Calculated properties

ZrSnTe4 (zirconium tin telluride) [Cmc21, no. 36] by r2SCAN => magnetic moment per atom 0.00 μB per atom
Zn2TeSe [I-42d] by the study of doping limits (r2SCAN+rVV10, against HSE06's band edges) => n-type Fermi-level pinning position below the conduction band edge 0.23 eV, Fermi-level limit for hole doping, measured upward from the top of the valence band -0.47 eV
As2Cs2Ga2O [C2/m, no. 12] by HSE06 => computed E_gap 1.70 eV
As2GeK2 [Ibam, no. 72], (010) facet by RPBE (remark: on (010), C nearest to K, O to As and K) => RPBE dissociative adsorption energy of CO2 (adjacent fragments) 1.28 eV
Pr2CrN3 [Immm] by r2SCAN+rVV10 => compression modulus 158 GPa
Ba3CoN3 (barium cobalt nitride) [P63/m, no. 176] by r2SCAN => maximum magnetic moment on an individual atom 1.99 μB, saturation magnetic polarisation Js 0.00 T, magnitude of the spin polarization at the Fermi level 0.00 %, energy of the lowest non-ferromagnetic order relative to the ferromagnetic state -57 meV per magnetic atom
BaGd2O4 (barium gadolinium oxide) [Pnma, no. 62] by r2SCAN => crystal elongation from the Wulff construction 1.1, flatness of the Wulff construction 1.09, largest {hkl} Wulff area fraction 23 %, average surface energy of the equilibrium crystal shape 1.01 J m-2, E_f of a 5 nm nanoparticle -3.348 eV per atom, particle sphericity from the Wulff construction 0.933
FeIn7V8O28 (iron indium vanadium oxide) [P1, no. 1] by r2SCAN+U => compression modulus 130 GPa
GeNb16O32Sr7 [Cm, no. 8] by r2SCANh => computed band gap with SOC 0.69 eV, volumetric mass density 6.01 g/cm³, E_hull (compound itself excluded from the hull) 53 meV/atom
Sr9Ca17SnO27 [R3m] by r2SCAN => computed E_gap 2.32 eV
intermetallic La2Co3 [Cmce, no. 64], (010) facet by r2SCAN => ΔE_ads of undissociated H2O at the r²SCAN level -0.73 eV
intermetallic YPdAl [Pnma, no. 62] by r2SCAN => volumetric mass density 6.21 g/cm³, E_hull (compound itself excluded from the hull) -48 meV/atom, energy of cohesion 4.85 eV per atom, density of states at the Fermi energy 0.44 per eV per atom